First-principles data

r²SCAN-D4/SMD//B3LYP-D4 run on In–P bond cleavage in In(OH)2(H2O)-PH2 (a cluster model of InP) by OH⁻ in aqueous solution, explicit solvation by 6 extra waters, 1 molar etchant, hydrolytic mechanism (remark: this method missed its lab check; the metal has fewer neighbors than in many solids, so may react far more easily than its film; the metal may hold too few waters; ωB97M-V's barriers on metals are below measured ones) finished: ΔG‡(25 °C, largest rise from reactants or any earlier minimum) = 97.8 kJ mol⁻¹, log10 of the reaction rate per bond in 1/s from the Eyring equation at 25 °C with 1 M etchant = -4.3
LC-ωPBE-D3(BJ)/SMD//B3LYP-D4 run on reaction of aqueous HF plus H3O⁺ that breaks the Hf–N bond in a Hf(OH)3-NH2 cluster representing the oxidized surface of hafnium nitride, 3 more waters included explicitly, 1 mol dm⁻³ etchant with its components already associated, metal first takes up the new ligand (remark: this method missed its lab check; the metal has fewer neighbors than in many solids, so may react far more easily than its film; the metal may hold too few waters; ωB97M-V's barriers on metals are below measured ones) finished: ΔG‡(25 °C, largest rise from reactants or any earlier minimum) = 45.0 kJ mol⁻¹, base-10 logarithm of the per-bond Eyring rate in s⁻¹ at 25 °C and a pre-associated etchant concentration of 1 mol L⁻¹ = 4.9
r²SCAN-D4/SMD//B3LYP-D4 run on the aqueous cleavage of the Si-H bond of Si(CH3)3-H (a cluster model of hydrogen-rich SiC or SiCO) by water, 3 further explicit waters, in pure water, direct path with no adduct (remark: this method missed its lab check) finished: ΔG‡(25 °C, largest rise from reactants or any earlier minimum) = 153.8 kJ mol⁻¹, log10 of the per-bond transition state theory rate in s⁻¹ at 25 °C in pure H2O = -14.1
ωB97M-V/SMD//B3LYP-D4 run on Ge–Ge oxidation in Ge(GeH3)(OH)F–GeH3 (Ge cluster model) by HO2⁻(aq), 3 extra explicit H2O, [etchant] = 1 M, multistep oxidation pathway (remark: this method missed its lab check; probably too high, as this functional overestimates saddles with a long O-O bond; ωB97M-V's barriers for Ge and SiGe are far above those from measured etch rates) finished: ΔG‡(25 °C, largest rise from reactants or any earlier minimum) = 75.3 kJ mol⁻¹, log10 of the reaction rate per bond in 1/s from the Eyring equation at 25 °C with 1 M etchant = -0.4, decimal logarithm of the second-order Eyring rate coefficient per bond in dm³ mol⁻¹ s⁻¹ at 25 °C and infinite dilution = 2.1
r²SCAN-D4/SMD//B3LYP-D4 run on the aqueous cleavage of the Hf-O bond of Hf(OH)F2-OHf(OH)3 (a cluster model of HfO2) by F⁻, 3 further explicit waters, etchant at 1 mol/L, a path on which the metal first binds the new group (remark: this method missed its lab check; the metal has fewer neighbors than in many solids, so may react far more easily than its film; the metal may hold too few waters; ωB97M-V's barriers on metals are below measured ones; forms with a further bridge, which can be much lower, were left out) finished: ΔG‡(25 °C, largest rise from reactants or any earlier minimum) = 68.1 kJ mol⁻¹, log10 of the reaction rate per bond in 1/s from the Eyring equation at 25 °C with 1 M etchant = 0.9
r²SCAN-D4/SMD//B3LYP-D4 run on Ge–Si bond cleavage in GeH(SiH3)(OH)-SiH3 (a cluster model of SiGe) by NH2O⁻ in aqueous solution, 3 additional explicit water molecules, 1 M etchant, direct pathway without adduct formation (remark: this method missed its lab check; ωB97M-V's barriers for Ge and SiGe are far above those from measured etch rates) finished: ΔG‡(25 °C, largest rise from reactants or any earlier minimum) = 92.1 kJ mol⁻¹, log10 of the reaction rate per bond in 1/s from the Eyring equation at 25 °C with 1 M etchant = -3.3
ωB97M-V/SMD//B3LYP-D4 run on aqueous HO2⁻ oxidizing the Si-Si bond of the SiGe model cluster Si(OH)3-Si(SiH3)2GeH3, 3 extra explicit H2O, [etchant] = 1 M, multistep oxidation pathway (remark: this method missed its lab check) finished: ΔG‡(25 °C, largest rise from reactants or any earlier minimum) = 40.0 kJ mol⁻¹, log10 of the reaction rate per bond in 1/s from the Eyring equation at 25 °C with 1 M etchant = 5.8, decimal logarithm of the second-order Eyring rate coefficient per bond in dm³ mol⁻¹ s⁻¹ at 25 °C and infinite dilution = 8.8
LC-ωPBE-D3(BJ)/SMD//B3LYP-D4 run on the aqueous cleavage of the Si-Si bond of SiH(OSiH3)(SiH3)-SiH3 (a cluster model of silicon's native oxide) by HF with H3O⁺, 3 further explicit waters, etchant at 1 mol/L, its parts already together, direct path with no adduct (remark: this method missed its lab check) finished: ΔG‡(25 °C, largest rise from reactants or any earlier minimum) = 140.7 kJ mol⁻¹, base-10 logarithm of the per-bond Eyring rate in s⁻¹ at 25 °C and a pre-associated etchant concentration of 1 mol L⁻¹ = -11.9
ωB97M-V/C-PCM//B3LYP-D4 run on the aqueous cleavage of the Ti-O bond of Ti(OH)3-OTi(OH)3 (a cluster model of TiO2) by OH⁻, no further explicit waters, etchant at 1 mol/L, hydrolysis (remark: this method missed its lab check; the metal has fewer neighbors than in many solids, so may react far more easily than its film; the metal may hold too few waters; with so few waters the barrier may be far off; ωB97M-V's barriers on metals are below measured ones; forms with a further bridge, which can be much lower, were left out) finished: ΔG‡(25 °C, largest rise from reactants or any earlier minimum) = 30.8 kJ mol⁻¹, log10 of the reaction rate per bond in 1/s from the Eyring equation at 25 °C with 1 M etchant = 7.4
ωB97M-V/SMD//B3LYP-D4 run on reaction of Si(OH)3-OPO(OH)2 (cluster model of phosphosilicate glass) with water, assisted by H3PO4, that cleaves the Si-O bond in aqueous solution, plus 3 explicit H2O, etchant conc. 1 M, proceeding associatively (remark: this method missed its lab check) finished: ΔG‡(25 °C, largest rise from reactants or any earlier minimum) = 47.4 kJ mol⁻¹, log10 of the reaction rate per bond in 1/s from the Eyring equation at 25 °C with 1 M etchant = 4.5
ωB97M-V/SMD//B3LYP-D4 run on aqueous oxidation of the Ge-Ge bond of GeH3-GeH3 (a cluster model of germanium) by H2O2 with HF, one-step oxidation by 1 molar preassociated etchant with 3 added explicit waters (remark: this method missed its lab check; B3LYP-D4 and ωB97M-V disagree, so the saddle may be misplaced; probably too high, as this functional overestimates saddles with a long O-O bond; ωB97M-V's barriers for Ge and SiGe are far above those from measured etch rates) finished: ΔG‡(25 °C, largest rise from reactants or any earlier minimum) = 170.3 kJ mol⁻¹, base-10 logarithm of the per-bond Eyring rate in s⁻¹ at 25 °C and a pre-associated etchant concentration of 1 mol L⁻¹ = -17.0
PBE0-D3(BJ)/SMD//B3LYP-D4 run on hydrolysis of the Si–O bond in the SiO2 cluster model Si(OH)2F-OSiH3 by H2O in aqueous solution, neat H₂O, associative path, 2 added explicit H₂O (remark: this method missed its lab check) finished: ΔG‡(25 °C, largest rise from reactants or any earlier minimum) = 58.3 kJ mol⁻¹, log10 of the per-bond transition state theory rate in s⁻¹ at 25 °C in pure H2O = 2.6
LC-ωPBE-D3(BJ)/SMD//B3LYP-D4 run on aqueous cleavage of the Si-O bond of Si(NH2)3-OSiH3 (a cluster model of silicon oxynitride) by HO2⁻ (keeping its O-O bond), with 3 extra explicit water molecules and 1 M etchant, via an associative route other than the lowest route identified (remark: this method missed its lab check) finished: ΔG‡(25 °C, largest rise from reactants or any earlier minimum) = 59.3 kJ mol⁻¹
LC-ωPBE-D3(BJ)/SMD//B3LYP-D4 run on reaction Si(OH)3-OGa(OH)2(H2O) + HF (aqueous Si–O cleavage, Ga silicate cluster model), with 3 extra explicit water molecules and 1 M etchant, via an associative route other than the lowest route identified (remark: this method missed its lab check; the metal has fewer neighbors than in many solids, so may react far more easily than its film; the metal may hold too few waters; forms with a further bridge, which can be much lower, were left out) finished: ΔG‡(25 °C, largest rise from reactants or any earlier minimum) = 58.0 kJ mol⁻¹
r²SCAN-D4/SMD//B3LYP-D4 run on aqueous cleavage of the Hf-O bond of Hf(OH)3-OY(OH)2(H2O) (a cluster model of doped or mixed HfO2) by acid hydrolysis with H3O⁺, explicit solvation by 3 extra waters, 1 molar etchant, hydrolytic mechanism (remark: this method missed its lab check; the metal has fewer neighbors than in many solids, so may react far more easily than its film; the metal may hold too few waters; ωB97M-V's barriers on metals are below measured ones; forms with a further bridge, which can be much lower, were left out) finished: ΔG‡(25 °C, largest rise from reactants or any earlier minimum) = 43.3 kJ mol⁻¹, log10 of the reaction rate per bond in 1/s from the Eyring equation at 25 °C with 1 M etchant = 5.2
ωB97M-V/C-PCM//B3LYP-D4 run on the aqueous oxidation of the Ge-S bond of GeH2(OH)-SGeH3 (a cluster model of GeS2) by H2O2, 3 further explicit waters, etchant at 1 mol/L, an alternative to the lowest path found, multistep oxidation (remark: this method missed its lab check; probably too high, as this functional overestimates saddles with a long O-O bond) finished: ΔG‡(25 °C, largest rise from reactants or any earlier minimum) = 150.0 kJ mol⁻¹